DFT results

Ti3Pd3Ge2Si [#189]
functional: r²SCAN+D3(BJ)+SOC
DOS near EF (about ±0.2 eV): 0.425 states/eV per atom

Ca2Pd3Sb [#194], (10-10) face, thickness t = 9.7 Å
functional: r²SCAN
remark: doubtful
DOS near EF (about ±0.2 eV): 0.487 states/eV per atom

TaCu [P4/nmm], (110) surface, 7.9 Å film
functional: AM05
DOS near EF (about ±0.2 eV): 0.867 states/eV per atom

LaCu2Zn4 [#139], (101) face, thickness t = 12.1 Å
functional: HSE06
DOS near EF (about ±0.2 eV): 0.403 states/eV per atom

Ir4Co5, (110) film, about 11 Å thick ({100} on the underlying cubic axes)
functional: PBEsol
DOS near EF (about ±0.2 eV): 1.555 states/eV per atom
spin polarization near the Fermi level: -23.58 %
maximum atom-resolved spin moment: 1.507 μB

Au2GeBi2 [P-1], (100) surface, 7.9 Å film
functional: HSE06
DOS near EF (about ±0.2 eV): 0.293 states/eV per atom

V4GaGe [#123], (101) face, thickness t = 11.7 Å
functional: PBEsol
DOS near EF (about ±0.2 eV): 0.979 states/eV per atom
spin polarization near the Fermi level: -1.04 %
maximum atom-resolved spin moment: 1.081 μB

BaSrZn2SiSn [#156]
functional: r²SCAN
DOS near EF (about ±0.2 eV): 0.234 states/eV per atom

NbPt2 [#139], (110) face, thickness t = 4.8 Å
functional: TASK
DOS near EF (about ±0.2 eV): 0.662 states/eV per atom

Au2Ag3Zn6, (001) surface slab, thickness ≈ 10 Å, indices referred to the ordered cell, Hg substituted for the outermost Au
functional: LDA
remark: doubtful
DOS near EF (about ±0.2 eV): 0.352 states/eV per atom

Co2PtTe6 [#162]
functional: PBEsol
DOS near EF (about ±0.2 eV): 0.500 states/eV per atom
GH: 31.72 GPa
Young's modulus (Voigt–Reuss–Hill average): 81.76 GPa
c11: 143.7 GPa
c12: 62.08 GPa
c13: 38.27 GPa

Ti3Ru4Zn [#166]
functional: r²SCAN
DOS near EF (about ±0.2 eV): 0.586 states/eV per atom

TaPt [#51], (001) face, thickness t = 9.9 Å
functional: MVS
DOS near EF (about ±0.2 eV): 0.745 states/eV per atom

Hf2Zr3C2N3 [I4/mmm], (110) surface, 9.2 Å film
functional: HSE12s
DOS near EF (about ±0.2 eV): 0.167 states/eV per atom

TiBi2 [#70], (100) face, thickness t = 7.2 Å
functional: r²SCAN
DOS near EF (about ±0.2 eV): 0.702 states/eV per atom

La2Rh2Au [P4/mbm]
functional: r²SCAN+D3(BJ)
DOS near EF (about ±0.2 eV): 0.579 states/eV per atom

GeBiGaTe4 [C2/m], sheet, 1 layer
functional: HSE06
DOS near EF (about ±0.2 eV): 0.233 states/eV per atom

MgYAl [#189], (10-10) face, thickness t = 6.3 Å
functional: HSE12s
DOS near EF (about ±0.2 eV): 0.843 states/eV per atom

YGa3Al2 [#164], (10-10) face, thickness t = 15.7 Å
functional: HSE12
DOS near EF (about ±0.2 eV): 0.245 states/eV per atom

ScPtIn2 [#139]
functional: r²SCAN
remark: doubtful
DOS near EF (about ±0.2 eV): 0.477 states/eV per atom

Y6Ru5Ag [#71], (001) face, thickness t = 21.5 Å
functional: WC
DOS near EF (about ±0.2 eV): 0.723 states/eV per atom

MnAl2Ge, (001) surface slab, thickness ≈ 8 Å, indices referred to the ordered cell, Tl substituted for the outermost Al
functional: r²SCAN
DOS near EF (about ±0.2 eV): 0.481 states/eV per atom
spin polarization near the Fermi level: -30.07 %
maximum atom-resolved spin moment: 3.286 μB

Mg5Y, (101) surface slab, film thickness ca. 13 Å, Miller indices {301} in the underlying tetragonal lattice, Cd substitution at the outermost Mg positions
functional: LDA
DOS near EF (about ±0.2 eV): 0.728 states/eV per atom

ScHfAu4 [#123], (110) face, thickness t = 5.0 Å
functional: PBEsol
DOS near EF (about ±0.2 eV): 0.660 states/eV per atom